Within r2SCAN, the (101) surface of CuRhSiS4 (Imma) (ending in Si over Cu, from the bulk band edges) is found to have an electron affinity χ of 4.17 eV.
A Mg substitutional on Y in 3R-YCuO<sub>2</sub> was studied in r²SCAN with HSE06 band edges (remark: further charges may be stable), where its (-/0) level relative to the valence band maximum equals 0.67 eV and its (-/0) level's depth below the conduction band minimum equals 3.24 eV.
Interstitial S in Mg3SeS2 (Immm) was studied in r²SCAN with HSE06 band edges, where its (0/+) level relative to the valence band maximum equals 0.63 eV and its (0/+) level's depth below the conduction band minimum equals 2.60 eV.
The (100) surface plane of MnV<sub>5</sub>O<sub>12</sub> (C2) (terminated by 3 O, with O, 2 V and 2 O beneath) was studied in r2SCAN, where its isotropic surface stress f (tensile positive) equals -0.1 N/m.